When Pb(001) on VC(110) (rock salt structure) is calculated with r²SCAN+rVV10, the spacing is 2.19 Å.